Simulation summary

## first transition state in the aqueous cleavage of the Ta-N bond of TaO(OH)2-NHTaO(OH)2 (a cluster model of the oxidised surface of a nitride of Ta) by F⁻, 3 further explicit waters, etchant at 1 mol/L, a path on which the metal first binds the new group; at this point: Ta-F forms and H transfer
B3LYP-D4/C-PCM results
interatomic distance r(Ta-N) for the bond to the departing group: 2.263 Å
magnitude of the imaginary vibrational frequency: 92 cm^-1
interatomic distance r(Ta-F) for the developing bond: 2.961 Å
angle between the forming bond and the leaving-group bond: 91 °

## surface reaction cyclo[C(CH2CH3)(SiI)CHCHCHCH]* → cyclo[C(CH2CH3)(Si)CHCHCHCH]* + I* on a CsCl-type RuSi(110) surface terminated by both Ru and Si
RPBE//rev-vdW-DF2 results
remark: not checked against measurements
reaction energy relative to isolated adsorbed species, without coadsorbate interactions: 0.04 eV

## thermal ALD of NiSi2 on Si-terminated NiSi2(111) from Ni(Me-amd)2, then SiH4, doses: 10 Pa for 2 s then 100 Pa for 10 s, with 5 s purges, Me-amd: N,N'-dimethylacetamidinate
a mean-field microkinetic model on rev-vdW-DF2 (worse than guessing on published processes) results
remark: this model missed its lab check; growth from the precursor alone may be false; the precursor already loosens a ligand as it lands; the model has no sink for the precursor's carbon, so any that stays limits growth; saturation is unsure, as dense layers rebuild the surface; self-limited growth, off the film's composition, with solid C favoured
net number of Ni atoms deposited per unit area per cycle at 300 °C: 3.6 atoms/nm²
net number of Si atoms deposited per unit area per cycle at 300 °C: 1.8 atoms/nm²

## amorphous phase of In-Ga-Zn-O with 4:2:3 cation stoichiometry, O atom (bonded to 2 In, 1 Ga and 1 Zn; 2.62 Å from the defect) at an O vacancy holding one H (charge -1; as H on metal; the missing O was bonded to 3 In and 1 Zn; nearest metals In at 2.2 Å, In at 2.2 Å, Zn at 2.3 Å, In at 2.3 Å and Ga at 3.2 Å)
HSE06 on r2SCAN geometries results
remark: such values missed their lab check; a learned potential made the glass; it may ionize in a larger cell; metals trap two of the electrons, and in HSE06 such forms are almost never as stable as charge +1
C_Q (e²qQ/h) of ¹⁷O: 1.51 MHz

## reaction Ru(tmm)(CO)3* → Ru(CO)3* + tmm* on Ru(0001) precovered with 10.1 H per nm², 1.59 nm² cell, tmm: trimethylenemethane
harmonic transition-state theory on optB88-vdW//rev-vdW-DF2 results
remark: the same calculation in rev-vdW-DF2 missed its lab check on clean surfaces' barriers; the search may have missed a lower arrangement of the layer; DFT didn't follow the whole path; may be too fast, as any rise to the separated fragments isn't counted
log10 of the probability of reaction per impinging gas molecule at 300 °C, provided the layer does not block it: 0.0

## amorphous In-Ga-Zn oxide (In:Ga:Zn = 1:1:2), Zn atom (with a share of the trapped electrons; neighbours O at 1.97, 2.00 and 2.01 Å; nearest metal In at 2.53 Å; 2.34 Å from the defect) at an O vacancy holding one H (charge -1; as H on metal; the missing O was bonded to 1 In, 1 Ga and 2 Zn; nearest metals Zn at 2.1 Å, In at 2.3 Å, Zn at 2.3 Å, Ga at 2.5 Å and Ga at 3.4 Å)
r2SCAN ΔSCF results
remark: not checked against measurements; a learned potential made the glass; metals trap two of the electrons, and in HSE06 such forms are almost never as stable as charge +1; includes a lasting rearrangement of the glass; without the cell's charged background, about 0.2 eV higher per unit of positive charge
Zn 2p core-level shift (CLS) from the mean Zn binding energy in the pristine film: 0.12 eV

## reaction CHF2OCH3(g) + e⁻ → CH3OCF2⁺(g) + H⁻(g) + e⁻, parent molecule: difluoromethyl methyl ether
r2SCAN-D4//ωB97X-D3(BJ) results
remark: not checked against measurements
0 K thermochemical limit for the reaction: 10.77 eV

## stepped (000-1) surface of 4H-SiC (bilayer step height), all other surface sites capped by H, reaction SiCl2(g) + CH3* → CH2(SiHCl2)* (insertion in a surface bond) at a surface Si atom at a step's edge, next to an H-covered Si atom, in-plane cell area 2.62 nm²
transition-state theory on rev-vdW-DF2//r2SCAN+rVV10 results
remark: not checked against measurements
log10 r (r in s⁻¹ per free site), from the gas phase at 1 Torr and 1100 °C: -3.8
log10 r (r in s⁻¹ per free site), from the gas phase at 1 Torr and 1350 °C: -2.8
log10 r (r in s⁻¹ per free site), from the gas phase at 1 Torr and 1600 °C: -2.1
log10 of the rate coefficient in s⁻¹ for crossing the barrier out of the adsorbed state at 1100 °C: 5.1
log10 of the rate coefficient in s⁻¹ for crossing the barrier out of the adsorbed state at 1350 °C: 6.3
log10 of the rate coefficient in s⁻¹ for crossing the barrier out of the adsorbed state at 1600 °C: 7.1

## isolated neutral K–Ba atom pair, lowest-energy state found, with respect to the isolated atoms
scalar-relativistic LDA results
remark: not checked against measurements
interaction potential at an internuclear distance of 2 Å: 6.925 eV
interaction potential at an internuclear distance of 2.2 Å: 3.780 eV
interaction potential at an internuclear distance of 2.4 Å: 2.145 eV
interaction potential at an internuclear distance of 2.6 Å: 1.281 eV
interaction potential at an internuclear distance of 2.8 Å: 0.780 eV
interaction potential at an internuclear distance of 3 Å: 0.456 eV

## gas-phase reaction AlHCl2 → AlCl + HCl
CCSD(T)//PBE0-D3(BJ) results
remark: the same calculation in ωB97M-V missed its lab check on main-group barriers
ΔH‡(298 K), single step: 292.5 kJ mol⁻¹

## bare alpha-Al2O3 (0001), Zr atom (in C6H18N3Zr; bonded to 3 N, and to 3 O of the surface) of reacted ZrCp(NMe2)3 (split into C6H18N3Zr (on Al and O) and C5H5 (on Al)), at a coverage of 0.73/nm²
r2SCAN ΔSCF on r2SCAN+rVV10 geometries results
remark: not checked against measurements; other products may be lower; less sure for a transition metal in a compound
initial-state part of the Zr 3d5/2 shift (relative to Zr bonded to 3 N and 5 C in gaseous ZrCp(NMe2)3): 1.93 eV

## melt-quenched amorphous InGaZnO4 (quench rate 270 K/ps), O atom (bonded to 1 In and 2 Ga; 3.79 Å from the defect) at interstitial H (charge +1; as a hydroxyl; nearest metals Zn at 2.3 Å, In at 2.5 Å, Zn at 2.8 Å, In at 2.9 Å and Zn at 3.1 Å)
HSE06 on r2SCAN geometries results
remark: such values missed their lab check; a learned potential made the glass
C_Q (e²qQ/h) of ¹⁷O: 4.06 MHz

## AlN(0001) with NH2 and NH3 coadsorbed on first-layer Al at fractional coverages of 0.75 and 0.25, respectively, etch step *Al + *NH2 + HI(g) → *Al-I + NH3(g) (HI turning NH2 into NH3), 1.00 nm² surface cell
HSE06-D3(BJ)//r2SCAN+rVV10 results
remark: one edge is a state of the slab's back; the polar slab has an unscreened field
calculated band gap of the thin slab before the reaction step, including surface states: 3.42 eV
vacuum-aligned HOMO level of the starting slab: -5.89 eV
vacuum-referenced lowest unoccupied eigenvalue of the slab prior to the step: -2.47 eV

## hydrogen-passivated Si(111) surface with one H per outermost Si atom, C atom (in C2H5; bonded to 3 H and C) of reacted C2H4 (turned into C2H5 (with H from the slab, on Si)), at a coverage of 0.87/nm²
PBEsol ΔSCF on r2SCAN+rVV10 geometries results
remark: other products may be lower
C 1s XPS binding energy referred to the vacuum level of the surface before adsorption and calibrated to a single measured peak: 289.38 eV

## acid hydrolysis of the Si–N bond of Si(NH2)2-NH in the Si(NH2)2NH(SiH2NH) ring (silicon nitride cluster model) with H3O⁺ in aqueous solution, 3 extra explicit H2O, [etchant] = 1 M, second alternative to the lowest path found, associative
r2SCAN-D4/SMD//B3LYP-D4 results
remark: this method missed its lab check; a structure keeps a stray imaginary mode; ωB97M-V's Si-N barriers are far below those from measured etch rates
Gibbs free energy barrier at 25 °C (largest rise from the reactants or any preceding minimum): 17.8 kJ mol⁻¹

## hydroxylated (-111) face of monoclinic-phase HfO2 bearing 2.3 terminal and 2.3 bridging OH groups per square nanometer, Cl atom (bonded to Ta, and to Hf of the surface; Cl-Ta 2.48 Å, Cl-surface Hf 2.62 Å) of intact adsorbed TaCl5, at a coverage of 0.76/nm²
HSE06 ΔSCF on r2SCAN+rVV10 geometries results
remark: its lab check passed, but had no case like this; a bond of the surface opens
Cl 2p3/2 XPS binding energy referred to the vacuum level of the surface before adsorption and calibrated to a single measured peak: 204.28 eV

## Mo (110), bare, reaction hexyne → C6H9* + H* (by C-H scission; hexyne = 3-hexyne), 1.12 nm² supercell
r2SCAN+rVV10 results
C–H separation at the saddle point for the bond that breaks: 1.64 Å
lower bound for the imaginary normal-mode frequency of the first-order saddle point: 948 cm^-1
zero-point energy correction to the transition-state energy relative to the separated reactants: -0.20 eV

## V2B3 (space group No. 63), structure optimized with r2SCAN, axes chosen so that b > a > c
DFT-HSE06 results
specific Sharvin conductance, (111) plane: 0.753 ×10¹⁵ S/m²

## PtSi (space group Pnma), (011) surface, outer planes as cut: Si2/Si2/Pt2/Pt2 at depths of 0.0/1.0/1.9/2.2 Å, axes: 5.7 × 3.6 × 6.0 Å
rev-vdW-DF2 results
remark: not checked against measurements; the surface reconstructs far from this termination
E_vac − E_F: 4.43 eV
lab value: PtSi (Pnma): work function = 5.4 eV (approximate mid-value of reported values)

## amorphous phase of In-Ga-Zn-O with 2:2:1 cation stoichiometry, In atom (neighbours O at 2.12, 2.16, 2.21, 2.41, 2.50 and 2.55 Å; H at 1.92 Å; nearest metal Ga at 2.97 Å; 1.92 Å from the defect) at interstitial H (charge -1; as H on metal; nearest metals In at 1.9 Å, In at 2.0 Å, Ga at 2.8 Å, Ga at 3.0 Å and In at 3.3 Å)
LAK ΔSCF on r2SCAN geometries results
remark: not checked against measurements; a learned potential made the glass; usually not the lowest form at this charge; without the cell's charged background, about 0.2 eV higher per unit of positive charge
In 3d core-level shift (CLS) from the mean In binding energy in the pristine film: -0.02 eV

## solid Ni(C12H28NP2SeTe)2 (C12H28NP2SeTe has SMILES CC(C)P(=[Se])(N=P([Te-])(C(C)C)C(C)C)C(C)C), crystalline molecular solid, P-1 symmetry, primitive-cell Z = 1
r2SCAN+rVV10//rev-vdW-DF2 results
remark: the same calculation in rev-vdW-DF2 missed its lab check on differences between like compounds; melting and decomposition are ignored; a very soft mode may overstate the entropy and pressure
base-10 logarithm of the vapor pressure in Pa at 25 °C: -17.9
base-10 logarithm of the vapor pressure in Pa at 300 °C: 0.5
base-10 logarithm of the vapor pressure in Pa at 350 °C: 2.0
base-10 logarithm of the vapor pressure in Pa at 400 °C: 3.4
sublimation temperature at 1 Torr vapor pressure: 627 K

## low-cristobalite SiO2(101) (single-silanol coverage: 4.9 nm⁻²), band of the bend of OH bonded to Si (mixed with the Si-O stretch of OH bonded to Si; motion of the slab's own bonds; 4 modes per cell) at the reacting site before the step O-H* + SiMe2(NMe2)2 → O-SiMe(NMe2)2* + CH4, cell area 1.6 nm²
r2SCAN+rVV10 results
remark: such values missed their lab check in r2SCAN+rVV10
position of the band's lowest-lying mode in the harmonic approximation: 949 cm^-1
harmonic frequency ω of the band's highest-frequency mode: 983 cm^-1
harmonic vibrational frequency for an electric field normal to the surface: 950 cm^-1
band position (harmonic, electric vector parallel to the surface): 962 cm^-1

## amorphous Ga-Zn oxide (Ga:Zn = 5:1), O atom (bonded to 2 Ga and 1 Zn; to 1 Ga and 2 Zn without the defect; 3.41 Å from the defect) at interstitial H (charge -1; as a hydroxyl; nearest metals Ga at 2.4 Å, Ga at 2.4 Å, Zn at 2.9 Å, Ga at 2.9 Å and Ga at 3.3 Å)
DFT-r2SCAN results
remark: such values missed their lab check; a learned potential made the glass; metals trap two of the electrons, and in HSE06 such forms are almost never as stable as charge +1
C_Q (e²qQ/h) of ¹⁷O: 5.05 MHz
electric-field-gradient (EFG) asymmetry η: 0.38

## subsurface interstitial H under the Cu(111) surface, the most weakly bound atom of an adsorbed layer of 9.9 H atoms/nm² (5 per cell), with the others left on the surface, most stable site 2.15 to 4.3 Å deep
rev-vdW-DF2 results
magnitude of the largest host-atom displacement from all H in the simulation cell: 0.16 Å
host-lattice strain energy per cell due to all H atoms: 0.22 eV